First-principles data

2×1-reconstructed clean Si(001), reaction SiH2Cl2(g) → SiHCl2* + H* (dissociative adsorption) at neighbouring atoms of two dimers in one row (bare Ge and bare Ge), 2.36 nm² surface cell / transition-state theory on RPBE//r2SCAN+rVV10 (remark: r2SCAN+rVV10 missed its lab check on barriers; a state with two lone dangling bonds may have a lower, spin-polarized form) / log10 of the rate of crossing the barrier in s⁻¹ (from the gas at 1 Torr, per free site, 400 °C) -4.3 / log10 of the rate of crossing the barrier in s⁻¹ (from the gas at 1 Torr, per free site, 600 °C) -3.0 / log10 of the rate of crossing the barrier in s⁻¹ (from the gas at 1 Torr, per free site, 800 °C) -2.1 / log10 of the rate of crossing the barrier in s⁻¹ (from the gas at 1 Torr, per free site, 1000 °C) -1.5
otherwise hydrogen-terminated Si(110) surface, band of the bend of GeH bonded to Ge and two Si (2 modes per cell) at the reacting site before the step Cl* + H* → HCl(g) (at two bonded surface atoms (Ge-Cl and Ge-H)), cell area 1.3 nm² / r2SCAN+rVV10 (remark: not checked against measurements; this method's intensities are noisy on Si and Ge, and weak ones by twofold or more) / infrared intensity (per cell, field normal to the surface) 1.2 km/mol
dried amorphous SiO2, with strained, exposed Si and 1.4 free OH per nm², C atom (bonded to H and 2 C; one of 3 alike) of intact adsorbed pyridine, coverage 0.69 per nm² / r2SCAN+rVV10 (remark: one small patch, and a learned potential made the glass; the surface is metastable, as it has a lower form) / bond length C-H 1.08 Å / shortest bond length C-C 1.38 Å / longest bond length C-C 1.39 Å / height above the adsorbate-free surface's top heavy atom 2.0 Å
substitutional Na on the In site in freestanding InSe monolayer / DFT-HSE06 (remark: the same atoms are lower as another defect; such sites, shapes and spins missed their lab check) / net spin moment (charge -2) 0.0 μB / distance from the Na atom to its nearest neighbour, Se (charge -2) 2.78 Å / Bader charge of the Na atom (charge -2) 0.82 e
Si at the coincidence interface of Mo(110) with Ti-terminated TiN(111), one solute atom per 0.98 nm², matched at 14:13 surface cells, rotated by 0.8°, TiN strained by 0.2% and -2.7% / DFT-r2SCAN (remark: not checked against measurements; an idealized interface, with no sites tried inside the TiN) / segregation energy from a substitutional site in bulk Mo (negative if bound) (most stable site) -0.45 eV
P21/c monoclinic phase of HfO2 with Gd dopants at 6.25% of cation sites and charge-neutralizing O vacancies at 1.56% of sites, epitaxially strained to the (111) plane of the polar phase at +1% biaxial strain, in its own lowest-energy orientation, single Hf30Gd2O63 SQS / DFT-r2SCAN (remark: not checked against measurements; the monoclinic phase is strongly distorted) / mean static permittivity (at fixed strain) 27.5 / static permittivity normal to the film (at fixed strain, with its long axis at about 55° to the film's normal, its twofold axis at about 55° to the film's normal and the normal within its acute angle) 22.3 / mean optical permittivity 4.47 / lowest principal static permittivity (at fixed strain) 17.0 / middle principal static permittivity (at fixed strain) 24.1 / highest principal static permittivity (at fixed strain) 41.4
bare, unpassivated amorphous InGaZnO4, C atom (in C2H5Zn; bonded to 3 H and C) of reacted ZnEt2 (split into C2H5Zn (on O) and C2H5 (on In)), adsorption density 0.86 nm⁻² / r2SCAN on r2SCAN+rVV10 geometries (remark: one small patch, and a learned potential made the glass; other products may be lower) / Bader charge of C (ground state) -0.01 e / Bader charge of C (with the core hole, counting its charge) -1.10 e / adsorbate's gain of Bader electrons with the core hole (which overstates the charge transfer) 0.13
SiClF3(ads) → SiF3(ads) + Cl(ads) on Si-terminated IrSi(011) (axes b < a < c) / optB88-vdW//rev-vdW-DF2 (remark: not checked against measurements) / reaction energy (each species adsorbed separately) -1.42 eV
the gas-phase dissociation CrI2 → CrI + I / CCSD(T)//ωB97X-D3(BJ) (remark: not checked against measurements) / bond dissociation energy at 0 K 2.50 eV
amorphous InGaZnO_x (In/Ga/Zn molar ratio 1/4/1), O atom (bonded to 2 In and 1 Ga; 2.42 Å from the defect) at interstitial H (charge +1; as a hydroxyl; nearest metals In at 2.5 Å, In at 2.7 Å, Ga at 3.0 Å, In at 3.2 Å and In at 3.3 Å) / DFT-r2SCAN (remark: such values missed their lab check; a learned potential made the glass) / quadrupole coupling C_Q of ¹⁷O 5.16 MHz / field-gradient asymmetry η 0.39
regular network Hf-O bond near the interface of a-In2O3 with an a-HfO2 overlayer, 2.0 Å into the amorphous HfO2 from interface 1, total charge 0, reaction: among the atoms of Hf-O + HF, a step that breaks In-O, In-O, In-O, In-O, In-O, Hf-O, Hf-O, Hf-F, Hf-O, Hf-O and Hf-F and forms In-O, In-O, In-O, In-O, Hf-O, Hf-O, Hf-F, Hf-F, Hf-O and Hf-O / DFT-r2SCAN (remark: one path at one site in one model; may include a change elsewhere in the stack; not checked against measurements) / reaction energy (final less initial state) 0.58 eV
gas-phase dissociative electron attachment e⁻ + Co(EtCp)H → Co(EtCp)⁻ + H / PBE0-D3(BJ)//ωB97X-D3(BJ) (remark: not checked against measurements) / thermochemical threshold energy at 0 K 2.20 eV
an isolated pair of neutral Ca and Zn atoms, lowest electronic state found, relative to the separate atoms / scalar-relativistic ωB97M-V (remark: not checked against measurements) / interaction energy (0.2 Å apart) 11109.4 eV / interaction energy (0.25 Å apart) 6782.9 eV / interaction energy (0.3 Å apart) 4365.5 eV / interaction energy (0.35 Å apart) 2961.5 eV / interaction energy (0.4 Å apart) 2105.7 eV / interaction energy (0.45 Å apart) 1544.4 eV
otherwise adsorbate-free β2(2×4) GaAs(001), reaction C2H5* → C2H5(g) (desorption of a radical) at a surface Ga atom at the trench's edge, nothing adsorbed on one neighboring As, simulation cell of 2.55 nm² / rev-vdW-DF2//r2SCAN+rVV10 (remark: not checked against measurements) / desorption energy 1.44 eV
an antiparallel bilayer of HfSe2 with its upper layer shifted 1/6 of the cell's long diagonal from AbC CbA stacking, at -2% biaxial strain, sites lettered from the bottom, anions in capitals, AbC AcB is at 1/3 / r2SCAN+rVV10 (remark: not checked against measurements) / energy relative to AbC AcB stacking 40.44 meV per unit cell / interlayer spacing between the facing atomic planes 3.490 Å / electrostatic potential step (vacuum above minus below) 15.2 mV
gas-phase dissociation PH2(OSiMe3) → PH2 + OSiMe3 / B2GP-PLYP-D3(BJ)//ωB97X-D3(BJ) (remark: not checked against measurements) / bond dissociation energy at 0 K 3.97 eV